Calculated properties

1. monoclinic Pt3Hg3Sn2 [Pm]: DFT (PBEsol) mean distance from the Hg site to its first shell of neighbours 3.090 Å